formula  space group  system  functional  remark  result
Ti2SiC  P63/mmc  interstitial Na  r2SCAN meta-GGA  with one Si atom pushed out of its site  single-Na insertion potential -3.47 V; partial atomic volume of a single added Na atom 18.6 Å³
tetragonal In2ZnGeN4  I-42m  Na_{i}  r2SCAN meta-GGA  with one Zn atom pushed out of its site, may include the filling of a band  single-Na insertion potential -2.38 V